HSE run on tetragonal PdAg2F4 (I4/mmm) finished: theoretical band gap = 3.30 eV